Simulation summary

formula; symmetry; theory; states at the Fermi level [per eV per atom]
Y5RuSn2; Pnma; DFT-r2SCAN; 0.71
TiW4; C2/m; DFT-r2SCAN; 0.55
Sc2InSe4; Cmcm; DFT-r2SCAN; 0.29
YPd4Au3O12; Im-3; DFT-r2SCAN; 0.43
Mn2Pt9Sn; P4/mmm; DFT-r2SCAN; 0.70
Zr2Cr3Si4; P21/c; DFT-r2SCAN; 0.32
Zr2Ni3Ge; P63/mmc; DFT-r2SCAN; 0.77
Sc3Pt2AuIn3; P-62m; DFT-r2SCAN; 0.39
Ti2Ta8Ir; C2/m; DFT-r2SCAN; 1.10
Ta2Pd; P4/nmm; DFT-r2SCAN; 0.80
Hf3RhAu2Al3; P-62m; DFT-r2SCAN; 0.40
Ag5GaAl2; Immm; DFT-r2SCAN; 0.28
RuRh2In4; I4/mmm; DFT-r2SCAN; 0.43
W2NiB2; P4/mbm; DFT-r2SCAN; 0.35
LaCo2Ge2; P4/nmm; DFT-r2SCAN; 0.73
ordered Zr1.5Ti0.5Pd; Cmmm; DFT-r2SCAN; 0.80